AgCuGa2Se4 (silver copper gallium selenide) (space group I-4) by DFT-r2SCAN → one-dimensional r.m.s. amplitude of vibration of silver atoms at 0 K 0.052 Å, one-dimensional r.m.s. amplitude of vibration of copper atoms at 0 K 0.056 Å, one-dimensional r.m.s. amplitude of vibration of gallium atoms at 0 K 0.045 Å, one-dimensional r.m.s. amplitude of vibration of selenium atoms at 0 K 0.043 Å
Ni1 O6 Si2 Sr1 (space group C2/c) by r2SCAN+U → average phonon frequency of the Sr atoms 147 cm-1, average phonon frequency of the Ni atoms 216 cm-1, average phonon frequency of the Si atoms 583 cm-1, average phonon frequency of the O atoms 507 cm-1